DFT results

SCAN predicts that half-Heusler NiTiGe (F4̄3m) (+0.8% uniaxial strain parallel to [111]) has a calculated minimum direct band gap of 1.531 eV. HSE06+D3(BJ) predicts that C₆H₂₂Br₄N₂Sn (P1̄) has a calculated minimum direct band gap of 5.202 eV.